Computed values

formula	space group	method	result
NaSbO2	C2/c	HSE	calculated band gap 2.2 eV
NiAs-type platinum monobismuthide	-	r2SCAN+rVV10	density 14.79 g/cm³; energy above competing phases -55 meV/atom; cohesive energy 4.60 eV/atom; states at Fermi level 0.44 per eV per atom
K4P3H7	R3	r²SCAN	static permittivity 6
trigonal K₃HBr₂	P-3m1, #164	r2SCAN+rVV10	net moment 0.0 μB/atom
lithium niobite (LiNbO₂)	-	r²SCAN	hole mass in the heaviest direction 2.02 mₑ; holes' distance to the next band at their edge 0.44 eV; electrons' least distance to the next band, among the states near their edge 0.00 eV; holes' least distance to the next band, among the states near their edge 0.18 eV
orthorhombic Sr₅Sn₃TeBr₁₄	Imm2, #44	r²SCAN	volume 32 Å³/atom
monoclinic La₂Cu	C2/m, #12	GGA-PBEsol	net moment 0.0 μB/atom
cubic NaCaAu₄	F-43m, #216	r²SCAN	volume 21 Å³/atom
orthorhombic Ta₃O₇F	Pmma, #51	r2SCAN+rVV10	net moment 0.0 μB/atom
trigonal LiNb₂Se₄	P-3m1, #164	r2SCAN with the coupling to phonons	Sommerfeld coefficient γ in r2SCAN 15.18 mJ/(mol K²)
triclinic Mg₅ScAl₇Si₅N₁₈	P1, #1	r2SCAN, of the electrons alone, at long wavelengths	refractive index 2.072
antiperovskite rubidium auride oxide	Pm-3m, #221	r²SCAN	density 4.67 g/cm³; energy above competing phases 15 meV/atom; cohesive energy 2.45 eV/atom
hexagonal La₂Ni₃Ru₃B₄	P6/mmm, #191	r²SCAN	energy of formation -0.4 eV/atom
trigonal Pd₆S	P-31c, #163	r2SCAN+rVV10	net moment 0.0 μB/atom
Zr8Ti2Sb7	P312	r²SCAN	spin polarisation of the current, negative for the minority spin 0.0 %; lowest plasma frequency of any direction 1.93 eV; highest plasma frequency of any direction 2.20 eV; resistivity times mean free path 30.4 10⁻¹⁶ Ω m²; resistivity times mean free path, along the best axis 28.1 10⁻¹⁶ Ω m²; resistivity times mean free path, along the worst axis 31.7 10⁻¹⁶ Ω m²
alpha2-Au₃Zn	-	r2SCAN+rVV10	highest plasma frequency of any direction 4.97 eV; difference between the highest and the lowest plasma frequency 0.44 eV
tetragonal NaCaAs	P4/nmm, #129	r2SCAN+rVV10	volume 30 Å³/atom
BaSn2Bi	P4/mmm	r2SCAN, from the optical spectrum	plasma energy of the free electrons 6.39 eV
triclinic Hg₂TaOF₅	P-1, #2	r2SCAN+D4	density 7.51 g/cm³; energy above competing phases -28 meV/atom
tetragonal Lu₄S₅	I4/m, #87	GGA-PBEsol	energy of formation -2.1 eV/atom
rhombohedral BaCaAc₂Te₄	R-3m, #166	r2SCAN+rVV10, for the best-conducting or the mean polarisation	energy of the lowest plasmon for the best-conducting or the mean polarisation 1.61 eV
SrSn2	R-3m	r²SCAN	energy of formation -0.6 eV/atom
orthorhombic AcZrO₂N	Pnma, #62	r2SCAN+rVV10	shear modulus 101 GPa; Young's modulus 256 GPa
tetragonal BeMnF₄	I-42m, #121	harmonic phonons (r2SCAN+U, with PBE+U+D3's Born charges)	lowest optical phonon at Γ (negative if imaginary) by r2SCAN+U 159 cm⁻¹; highest phonon at Γ without the LO shift by r2SCAN+U 804 cm⁻¹; lowest phonon among the waves that double the cell (negative if imaginary) by r2SCAN+U 34 cm⁻¹; most imaginary phonon (negative, or 0 if there is none) by r2SCAN+U 0 cm⁻¹; top of the phonon spectrum by r2SCAN+U 923 cm⁻¹; mean phonon frequency by r2SCAN+U 358 cm⁻¹